Calculated properties

crystal  system  method  remark  quadrupole coupling C_Q of ¹⁷O [MHz]  field-gradient asymmetry η
amorphous InGaZnO4 of low density (5.24 g/cm³)  O atom (bonded to 1 In, 1 Ga and 1 Zn; 2.59 Å from the defect) at an O vacancy (charge 0; the missing O was bonded to 2 Ga and 2 Zn; nearest metals Ga at 1.5 Å, Ga at 1.6 Å, Zn at 2.5 Å, Zn at 3.3 Å and Zn at 3.6 Å)  DFT-r2SCAN  such values missed their lab check; a learned potential made the glass  5.42  0.46